Simulation summary

When randomly distributed Re_Ru substitutional defects in Ru in P6₃/mmc, no. 194 (25.0 per 100 lattice sites, atoms at rest, averaged over directions) is calculated with r²SCAN + Kubo-Greenwood on PBEsol geometries, the residual resistivity is 13.3 μΩ cm and the residual resistivity per defect concentration is 0.53 μΩ cm per % of sites.

We ran PBEsol + Kubo-Greenwood on randomly distributed Ru_Mo substitutional defects in Mo in Im-3m, no. 229 (12.0 per 100 lattice sites, atoms at rest, averaged over directions) and found that its residual resistivity is 24.9 μΩ cm and its residual resistivity per defect concentration is 2.1 μΩ cm per % of sites.